fragmentation of an isolated MoH(CO)2 molecule into MoH(CO)⁻ and CO upon electron attachment
functional: CCSD(T)//ωB97X-D3(BJ)
remark: not checked against measurements; some of this molecule's thresholds have a large triples correction; a ground state's spin is unsure
0 K thermochemical limit for the reaction: 0.63 eV

dissociative ionization of gas-phase VO2(OH) by electron impact to give VO(OH)⁺ + O + 2e⁻
functional: B2GP-PLYP-D3(BJ)//ωB97X-D3(BJ)
remark: not checked against measurements
0 K thermochemical limit for the reaction: 14.13 eV

the gas-phase dissociative ionization e⁻ + GeCl3(acac) → GeCl3 + acac⁺ (rearranged) + 2 e⁻, acac: acetylacetonato
functional: ωB97M-V//ωB97X-D3(BJ)
remark: not checked against measurements
0 K thermochemical limit for the reaction: 11.25 eV

gas-phase ion-pair formation e⁻ + SiMe2(SH) → SiMe(SH)⁺ + CH3⁻ + e⁻
functional: PBE0-D3(BJ)//ωB97X-D3(BJ)
remark: not checked against measurements
0 K thermochemical limit for the reaction: 10.48 eV

gas-phase ion-pair formation e⁻ + MoCl4(NCMe)2 → MoCl3(NCMe)2⁺ + Cl⁻ + e⁻, NCMe: acetonitrile
functional: PBE0-D3(BJ)//ωB97X-D3(BJ)
remark: not checked against measurements
0 K thermochemical limit for the reaction: 5.34 eV

gas-phase dissociative electron attachment e⁻ + MoCl4(NEtMe) → MoCl3(NEtMe)⁻ + Cl
functional: ωB97M-V//ωB97X-D3(BJ)
remark: not checked against measurements; far from the other functionals
0 K thermochemical limit for the reaction: -0.03 eV

dissociative ionization of gas-phase CHI2 by electron impact to give CI2⁺ + H + 2e⁻
functional: r2SCAN-D4//ωB97X-D3(BJ)
remark: not checked against measurements
0 K thermochemical limit for the reaction: 11.86 eV

gas-phase dissociative electron attachment e⁻ + AlMe2(NHtBu) → AlMe2 + NHtBu⁻
functional: PBE0-D3(BJ)//ωB97X-D3(BJ)
remark: not checked against measurements
0 K thermochemical limit for the reaction: 3.55 eV